Calculated properties

crystal	space group	functional	energy above hull [meV/atom]	density [g/cm³]
ZnMoF6	C2/m, No. 12	r2SCAN+U	0.0	4.02